Calculated properties

orthorhombic Gd-Ni compound GdNi (Cmcm, no. 63) (-3.6% strain applied along the [001] axis) was studied in MACE-MPA-0 (machine-learned potential), where its E(ε) − E(0) equals 2.960 meV/atom and its tension-positive uniaxial stress equals -1.240 GPa. Within DFT-PBEsol, trigonal La2YLuO6 (lanthanum yttrium lutetium oxide) (P3m1, no. 156) (biaxially strained by -1.5% in the (0001) plane) is found to have an E(ε) − E(0) of 5.850 meV/atom and an avg. in-plane stress (+ = tension) of -4.277 GPa. Within PET-OMat-S (machine-learned potential), beta′-AgZn (Pm-3m) (-1% uniaxial strain along [111]) is found to have an E(ε) − E(0) of 0.697 meV/atom and a tension-positive uniaxial stress of -1.411 GPa. Within PBE+D3(BJ), hexagonal WSTe (P-6m2, no. 187) (+1% strain applied along the [1-100] axis) is found to have an E(ε) − E(0) of 0.877 meV/atom and a tension-positive uniaxial stress of 1.531 GPa.